Computed values

Task: estimate the PBEsol+U result for O$_{7}$P$_{2}$V (space group P2$_{1}$).
Answer: largest local magnetic moment (spin contribution) 1.005 Bohr magnetons

Task: estimate the MACE-MPA-0 (machine-learned potential) result for ordered HgS$_{0.8}$Se$_{0.2}$ (space group R3m) (remark: without LO-TO splitting).
Answer: ω$_{max}$(Γ) 257 1/cm

Task: estimate the DFT (PBE) result for FeCoW2O8 (space group P2) (+1% biaxial strain in the (001) plane).
Answer: calculated VBM–CBM gap 0.00 eV

Task: estimate the HSE06@PBE result for 4H-SiC (space group P63mc).
Answer: calculated lowest direct bandgap 4.420 eV
Experimentally, SiC (cubic, F-43m) has a smallest direct gap of 6.0 eV (300 K).

Q: What does HSEsol give for a 2D form of Cd$_{2}$ClP?
A: The calculated lowest direct bandgap is 0.699 eV.

Q: What does DFT (PBE) give for Cl$_{3}$CsTl (space group Fm$\bar{3}$m) (ε = +2% along [111], all other strain components zero)?
A: The calculated VBM–CBM gap is 1.07 eV.
In the lab, unstrained Cl3CsTl (perovskite) shows an optical gap of 2.5 eV (approximate).

Q: What does DFT (LDA) give for Ge8S2Se5Te (space group Pm) (+2% uniaxial strain along [100], other dimensions held) (remark: doubtful)?
A: The m$_{e}$* is 0.26 m0.

Task: estimate the PET-OMAD-S (machine-learned potential) result for ordered W$_{0.5}$Mo$_{0.5}$N (space group P3m1) (P3m1 site ordering, fraction of unlike pairs = 6%).
Answer: bulk elastic modulus 358 GPa

Task: estimate the DFT (PBEsol) result for BN$_{4}$Sc$_{2}$Y (space group I$\bar{4}$m2).
Answer: calculated VBM–CBM gap 0.00 eV

Q: What does HSEsol give for ordered Sc$_{0.5}$In$_{0.5}$N (space group R$\bar{3}$m) (under biaxial strain of -2.4% in the (0001) plane)?
A: The calculated VBM–CBM gap is 2.82 eV.

Task: estimate the DFT (PBE) result for CoNi$_{3}$O$_{4}$ (space group Cmmm) (ε = +3% along [001], all other strain components zero).
Answer: ⟨d$_{NN}$⟩ 2.104 Å, shortest Co–neighbor distance in the first coordination shell 2.096 Å and longest Co bond length in the first coordination shell 2.179 Å

Q: What does SCAN give for a 2D form of S$_{3}$Sb$_{2}$ (uniaxial ε = +0.8% along the shortest lattice translation)?
A: The IP is 6.10 eV.